{"compound": "Ir₂SbAsTe₂", "space_group": "P2₁", "method": "DFT-LDA", "remark": "doubtful: it includes the strain energy of another functional's geometry", "mixing enthalpy with respect to Pca21 IrAsTe and Pca21 IrSbTe [meV atom⁻¹]": 22.79}